Within HSE, a V_Al-H_i pair in rhombohedral LaAlO3 in R-3c, no. 167 (remark: the host may rearrange around v_Al–H_i(+2); the host may rearrange around v_Al–H_i(+1); a level of v_Al–H_i may be missing) is found to have a (+1/+2) level relative to the valence band maximum of 0.66 eV and a (+1/+2) level's depth below the conduction band minimum of 4.80 eV.